compound	system	theory	remark	conduction band minimum below the vacuum level [eV]
AsSbSTe2	freestanding sheet, biaxial strain ε∥ = -1.5%	HSE06@PBE	doubtful	4.4